DFT results

Compound	Symmetry	Theory	Atomic volume [Å³/atom]
Sc4CoCu2Ga	R-3m	PBEsol	16
Sn4PbCdSe6	C2/m	TPSS	27